DFT results

crystal	system	functional	remark	result
amorphous SiO2 film surface with an areal OH density of 4.1/nm²	reaction O-H* + HfCp2Cl2 → O-Hf(C5H5)Cl2* + CpH (HfCp2Cl2 = dichlorobis(cyclopentadienyl)hafnium), supercell area of 1.45 nm²	r²SCAN+rVV10	one patch of a glass that a learned potential made; the slab has a lower form	dTS(H–C) of the bond formed in the reaction 1.40 Å; dTS(Hf–O) of the bond formed in the reaction 2.35 Å; O–H separation at the saddle point for the bond that breaks 1.29 Å; TS imaginary frequency (lower bound) 923 cm-1
(010)-oriented β-Ga2O3 with a hydroxylated surface, 5.8 terminal and 5.8 bridge-bonded OH per nm²	reaction O-H* + O-GaMe2* → (O)2GaMe* + CH4 (later ligand exchange; following O-H* + GaMe3 → O-GaMe2* + CH4; the grafted Ga is bonded to one O and one OH of the surface), surface supercell of 1.37 nm²	r²SCAN+rVV10	-	transition-state interatomic distance of the H–C bond made in the reaction 1.36 Å; transition-state interatomic distance of the Ga–O bond made in the reaction 2.08 Å; R(O-H) in the transition-state geometry, bond broken 1.27 Å; R(Ga-C) in the transition-state geometry, bond broken 2.22 Å; lower bound on ν_imag at the transition state 1048 cm-1
hydroxylated α-Al2O3(0001), with 15.3 bridging OH per nm²	reaction O-H* + InMe3 → O-InMe2* + CH4 (first ligand exchange), 1.37 nm² cell	r²SCAN+rVV10	-	transition-state interatomic distance of the H–C bond made in the reaction 1.48 Å; transition-state interatomic distance of the In–O bond made in the reaction 2.32 Å; R(O-H) in the transition-state geometry, bond broken 1.18 Å; R(In-C) in the transition-state geometry, bond broken 2.47 Å; lower bound on ν_imag at the transition state 1183 cm-1
ruthenium (0001) surface with a quarter monolayer of oxygen adsorbed at hcp sites in a (2×2) pattern	reaction Pt(MeCp)Me3 → C9H15Pt* + H* (dissociative adsorption), surface supercell of 1.01 nm²	r²SCAN+rVV10	-	R(H-C) in the transition-state geometry, bond broken 1.65 Å; lower bound on ν_imag at the transition state 828 cm-1
H-covered Si(100)-(2×1) at 1 ML (one H per dimer atom)	reaction Si-H* + AlEt3 → Si-AlEt2* + C2H6 (ligand exchange on a hydrogen-ended surface), surface supercell of 1.18 nm²	r²SCAN+rVV10	-	transition-state interatomic distance of the H–C bond made in the reaction 1.57 Å; transition-state interatomic distance of the Al–Si bond made in the reaction 2.69 Å; R(Si-H) in the transition-state geometry, bond broken 1.83 Å; R(Al-C) in the transition-state geometry, bond broken 2.13 Å; lower bound on ν_imag at the transition state 1057 cm-1
biaxially strained (+1.5%) GaN(0001) with H termination outside the reaction site	reaction NH3(g) + CH3* → NH2* + CH4(g) (exchange with a surface group; the molecule's H atom bonds to the surface group's C atom, and the rest of the molecule stays on the surface) at a surface Ga atom, 3/4 ML H, with an H-terminated Ga neighbour, 1.08 nm² supercell	r²SCAN+rVV10	-	transition-state interatomic distance of the H–C bond made in the reaction 1.27 Å; R(N-H) in the transition-state geometry, bond broken 1.55 Å; R(Ga-C) in the transition-state geometry, bond broken 2.24 Å; lower bound on ν_imag at the transition state 849 cm-1
amorphous InGaZnO4 with 6.9 OH per nm²	reaction O-H* + AlMe2(OiPr) → O-AlMe(OiPr)* + CH4 (first ligand exchange), 1.16 nm² cell	r²SCAN+rVV10	one patch of a glass that a learned potential made; the saddle covers only part of the step	TS bond length of the new H-C bond 1.24 Å; TS bond length of the new Al-O bond 3.10 Å; saddle-point distance R(O···H) of the bond broken in the reaction 1.45 Å; saddle-point distance R(Al···C) of the bond broken in the reaction 2.20 Å; lower bound on the magnitude of the TS imaginary frequency 444 cm-1
a-Si3N4 surface bearing 4.3 NH2 groups and 4.3 NH groups per nm²	reaction C3H7Cl2Si* + H* → C3H8 + Cl2Si* at a full inhibitor layer of trichloro(propyl)silane (bound by Si(nPr)Cl3 + H* → SiC3H7Cl2* + HCl; 2.6 per nm²), supercell area of 1.16 nm²	r²SCAN+rVV10	one patch of a glass that a learned potential made; the slab has a lower form	dTS(H–C) of the bond formed in the reaction 1.26 Å; Si–C separation at the saddle point for the bond that breaks 2.22 Å; N–H separation at the saddle point for the bond that breaks 1.47 Å; TS imaginary frequency (lower bound) 954 cm-1